Calculated properties

With SevenNet-l3i5 (machine-learned potential), we obtain for rhombohedral Sc2YInO6 (R3) a compression modulus of 152 GPa.
With DFT (LDA), we obtain for Cd3ZnTe2S2 (Cmm2) a compression modulus of 64 GPa.
Calculations on tetragonal SnGeTe2 (P4/mmm) with DFT-PBEsol yield a compression modulus of 51 GPa.
Calculations on monoclinic InGaAl2O6 (Cm) with MACE-MPA-0 (machine-learned potential) yield a compression modulus of 152 GPa.
Calculations on orthorhombic PdNi (Pmmn) with DFT-PBE yield a compression modulus of 174 GPa.
Calculations on tetragonal CoNiGeSi (P4mm) with PET-OMat-S (machine-learned potential) yield a compression modulus of 164 GPa.
Calculations on rhombohedral Sc3In2GaN6 (R3) with MACE-MPA-0 (machine-learned potential) yield a compression modulus of 116 GPa.
Calculations on TaNbN2 (Amm2) with PET-OMat-S (machine-learned potential) yield a compression modulus of 332 GPa.
With MACE-MPA-0 (machine-learned potential), we obtain for trigonal ZrTiVN3 (P3m1) a compression modulus of 245 GPa.
Calculations on HfNb2Zr2N5 (Cm) with SevenNet-0 (machine-learned potential) yield a compression modulus of 289 GPa.
Calculations on monoclinic NbW2Mo3 (C2/m) with MACE-MPA-0 (machine-learned potential) yield a compression modulus of 315 GPa.
With MACE-MPA-0 (machine-learned potential), we obtain for TaHfCo3Ga (P-6m2) a compression modulus of 183 GPa.
Calculations on orthorhombic K2AgBi (Cmcm) with DFT-PBE yield a compression modulus of 16 GPa.
Calculations on triclinic InGa2Al3As3P3 (P1) with PET-OMAD-S (machine-learned potential) yield a compression modulus of 70 GPa.
Calculations on tetragonal GeC3 (P-4m2) with DFT (LDA) yield a compression modulus of 282 GPa.
Calculations on Cs3KP2O6F2 (Pmn21) with SevenNet-0 (machine-learned potential) yield a compression modulus of 21 GPa.
With PET-OMat-S+D3(BJ) (machine-learned potential), we obtain for SnMoS4 (P-6m2) a compression modulus of 52 GPa.
Calculations on rhombohedral MgCd4Se5 (R3m) with DFT-PBE yield a compression modulus of 45 GPa.
With MACE-MPA-0 (machine-learned potential), we obtain for orthorhombic Sn9Pb3O16 (C222) a compression modulus of 44 GPa.
Calculations on LaSH (P4/nmm) with PET-OMat-S (machine-learned potential) yield a compression modulus of 75 GPa.
Calculations on RuC2 (Pmmn) with DFT-PBEsol yield a compression modulus of 194 GPa.
Calculations on monoclinic In4PAs3 (Pm) with DFT-PBEsol yield a compression modulus of 58 GPa.
With PET-MAD-S 1.6 (machine-learned potential), we obtain for rhombohedral Si3Ge3N8 (R-3m) a compression modulus of 280 GPa.
Calculations on rhombohedral AgPd3Zn4 (R-3m) with SevenNet-0 (machine-learned potential) yield a compression modulus of 115 GPa.